Simulation summary

When tetragonal Au2Ti (I4/mmm, #139) is calculated with r²SCAN, the density is 14.49 g/cm³, the energy above competing phases is 5 meV/atom, the cohesive energy is 4.33 eV/atom and the states at Fermi level is 0.41 per eV per atom.
We ran HSE on triclinic Th6GdPb4LiCl36 (P1, #1) and found that its calculated band gap is 4.9 eV.